{"formula": "monoclinic LaAgZn", "sg": "C2/m", "xc": "r2SCAN meta-GGA", "V_zz at the La nucleus [×10²¹ V/m²]": 6.56, "electric field gradient asymmetry η at the lanthanum nucleus": 0.38, "magnitude of the La quadrupole coupling constant [MHz]": 32.7, "highest zero-field quadrupole resonance frequency of the La nuclei [MHz]": 6.90, "V_zz at the Ag nucleus [×10²¹ V/m²]": 9.67, "electric field gradient asymmetry η at the silver nucleus": 0.36}
{"formula": "rhombohedral Na₄CeSc₃Se₈", "sg": "R-3m", "xc": "r2SCAN meta-GGA", "V_zz at the Sc nucleus [×10²¹ V/m²]": 0.54, "electric field gradient asymmetry η at the scandium nucleus": 0.97, "magnitude of the Sc quadrupole coupling constant [MHz]": 2.90, "highest zero-field quadrupole resonance frequency of the Sc nuclei [MHz]": 0.558}